DFT results

Crystal; Case; Functional; Remark; Outgoing kinetic energy of the scattered argon projectile [eV]; Ar energy retention on reflection [%]; Polar exit angle θ_f of scattered Ar, measured from the normal [°]; lab-frame scattering angle of reflected Ar w.r.t. its incident direction [°]; Kinetic energy of the Ge ejected from the back (the lower of its 2 distinct values) [eV]; Kinetic energy of the Ge ejected from the back (the higher of its 2 distinct values) [eV]
bare Si0.5Ge0.5(100), with buckled dimers (p(2×2)); one impact of a neutral 50 eV Ar atom, incident along the normal, aimed at a point 0.1 Å from the highest atom, which is Ge, on a line that passes 0.09 Å from Ge at the top and 1.84 Å from Ge 1.7 Å below the top, slab at 0 K; r²SCAN molecular dynamics; "not checked against measurements; the slab is thin for this impact; one trajectory, not a mean"; 4.25; 8.5; 21; 159; 1.65; 6.51